First-principles data

Y2NP (R-3m, #166)
functional: PBEsol
D(E) averaged from about 0.2 eV below to about 0.2 eV above E_F: 0.136 states/eV per atom

Pt2ZnCoO4 (P2/m, #10)
functional: r²SCAN
remark: doubtful: the average over energy may be far from the value at the Fermi level itself, and can even change the other way
D(E) averaged from about 0.2 eV below to about 0.2 eV above E_F: 0.535 states/eV per atom

CoTiO2Br2, two-dimensional crystal
functional: WC
D(E) averaged from about 0.2 eV below to about 0.2 eV above E_F: 0.316 states/eV per atom
spin polarisation in the vicinity of the Fermi level: -65.02 %
maximum spin magnetic moment on a single atom: 2.408 μ_B

NaBaNbBiO6 (F-43m, #216), at 4 GPa
functional: rSCAN
D(E) averaged from about 0.2 eV below to about 0.2 eV above E_F: 0.163 states/eV per atom